## SnTiS<sub>4</sub> (space group Imma, orthorhombic), (110) surface plane, 7.5 Å thin film
PBEsol results
calculated energy band gap: 0.59 eV

## NbVO<sub>4</sub> (space group I4<sub>1</sub>md, tetragonal), (110) surface plane, 4.7 Å thin film
HSE06 results
largest local spin magnetic moment μ<sub>spin</sub>: 1.484 μ_B

## Sn<sub>3</sub>Ge<sub>3</sub>N<sub>8</sub> (space group P-6, hexagonal), carbon substitutional on nitrogen (CN) (next to 3 Sn), substituted fraction x = 1/16
MACE-MPA-0 (machine-learned potential) results
substitution energy: 1.97 eV

## gallium(III) arsenide (GaAs), neutral interstitial lithium (Li<sub>i</sub>), supercell size: 32 atoms, chemical potential limit: Ga-rich
LDA results
remark: doubtful: it includes the strain energy of another functional's geometry
energy of formation: -0.11 eV

## GeSi<sub>2</sub>N<sub>4</sub> (space group P2<sub>1</sub>/m, monoclinic), (010) surface plane, 7.4 Å thin film
r2SCAN results
conduction band minimum below the vacuum level: 4.66 eV

## Co3S4 (space group I41/amd)
r²SCAN+rVV10 results
D(E) averaged from about 0.4 eV below to about 0.4 eV above E<sub>F</sub>: 0.626 states/eV per atom

## SnGeSi<sub>6</sub>O<sub>16</sub> (space group C2, monoclinic)
HSE06@PBE results
calculated energy band gap: 5.88 eV

## TiSiC<sub>2</sub> (space group P6<sub>3</sub>mc, hexagonal)
PBE results
remark: doubtful
ε(0): 23.9

## orthorhombic tridymite (silicon dioxide) (space group C222<sub>1</sub>, orthorhombic), arsenic substitutional on oxygen (AsO) (site 2 of 3), x_As = 12.5%
PBEsol results
⟨d<sub>NN</sub>⟩ (dopant site, 2-fold coordination): 2.339 Å

## Sn<sub>4</sub>Te<sub>5</sub>SSe<sub>2</sub>, ultrathin sheet
PET-OMAD-S (machine-learned potential) results
ΔE<sub>mix</sub> vs. isostructural 2D Sn<sub>2</sub>S<sub>3</sub>Se and 2D Sn<sub>2</sub>Te<sub>3</sub>Se: 14.92 meV/atom

## SnGe<sub>2</sub>SiO<sub>8</sub> (space group P2, monoclinic), neutral oxygen vacancy (VO) (next to 2 Ge and 1 Sn), 24-atom simulation cell
r2SCAN results
calculated largest spacing between adjacent energy levels near the Fermi level: 1.582 eV
calculated gap between the highest occupied and lowest unoccupied levels: 1.582 eV

## Y<sub>2</sub>CH<sub>2</sub> (space group P-3m1, trigonal), (11-20) surface plane, 7.3 Å thin film
PBEsol results
ionization potential (IP): 2.43 eV

## tetragonal Fe2B (space group I4/mcm), (101) surface, 6.4 Å film
LDA results
remark: doubtful: it includes the strain energy of another functional's geometry
γ<sub>surf</sub>: 3.41 J/m2

## WMo2Si6 (space group C222)
PET-OMAD-S (machine-learned potential) results
formation enthalpy: -0.52 eV per atom

## Al<sub>2</sub>InSrAs (space group P3m1, trigonal)
PBEsol results
cell parameter a: 4.386 Å
length of lattice vector c: 7.558 Å

## WO3 (space group Pm-3m), neutral W vacancy, 32-atom cell
PBE results
calculated gap between the highest occupied and lowest unoccupied levels: 0.000 eV